First-principles data

Tb replacing Ag in AgMgVO4 in #62 was studied in hybrid DFT (HSE06) (remark: 4f levels left out), where its E(2+/+) - E_VBM equals 2.08 eV, its E_CBM - E(2+/+) equals 1.73 eV, its E(+/0) - E_VBM equals 2.42 eV and its E_CBM - E(+/0) equals 1.40 eV.

Within hybrid DFT (HSE06), interstitial Sc in YScO3 in Ibca is found to have an E(0/−) - E_VBM of 4.99 eV, an E_CBM - E(0/−) of 0.65 eV, an E(−/2−) - E_VBM of 5.17 eV, an E_CBM - E(−/2−) of 0.47 eV, an E(2−/3−) - E_VBM of 5.38 eV and an E_CBM - E(2−/3−) of 0.25 eV.

Within DFT (r2SCAN), the (110) surface plane of yttrium aluminum oxide (Y3AlO6) in Cmc21 (O termination above Y, O and Al, from the bulk band edges) is found to have an ionization energy of 5.5 eV.

A neutral Ta-site vacancy (V_{Ta}) in Ta2C (tantalum hemicarbide) in Pnnm (Ta-rich) was studied in DFT (r2SCAN), where its formation energy before relaxation equals 5.53 eV and its change in total magnetization equals 0.0 μ_B.

The (110) surface plane of GeSb2Te4 (GST124) in Pbam (Sb termination above 2 Te, from the bulk band edges) was studied in r2SCAN+rVV10, where its ionization energy equals 4.4 eV.

Within DFT (r2SCAN), the (110) surface plane of scandium tungsten oxide (Sc2WO6) in P42/mnm (O termination above 2 O) is found to have a computed surface electronic gap of 2.29 eV.

Antisite Sb on the Ge sublattice (Sb_{Ge}) in Ga4GeSb2Te in I-42m was studied in r2SCAN+rVV10 with HSE06 band edges, where its E(+/0) - E_VBM equals 0.90 eV and its E_CBM - E(+/0) equals 0.01 eV.

SbBO3 in P-1 was studied in hybrid DFT (HSE06), where its computed monolayer band gap equals 4.85 eV.